First-principles data

AlRh$_3$Ca$_2$Si$_4$ (P$\bar{4}$m2, #115), neutral Ca interstitial, 30-atom cell, from the pure elements | r2SCAN+SOC (remark: doubtful: it includes the strain energy of another functional's geometry) | E$_{form}$ 3.0 eV